formula, case, theory, average Zn–C bond length [Å], average Zn–N bond length [Å], closest intermolecular H···H contact [Å], nearest C–H distance between neighboring molecules [Å], closest intermolecular C···C contact [Å]
solid Zn(tmeda)(C4H9)2 (C4H9 has SMILES C[CH-]CC), "crystal of discrete molecules packed in C2/c, 2 f.u. in the primitive cell", rev-vdW-DF2, 2.034, 2.372, 2.30, 2.89, 3.56